Q: What does DFT (LDA) give for trigonal SiGe5C6 (P31m, trigonal)?
A: The conduction-band effective mass is 0.33 m0.

Q: What does r²SCAN+D3(BJ) give for a 2D form of rhombohedral WS2 (2L)?
A: The conduction-band effective mass is 0.30 m0.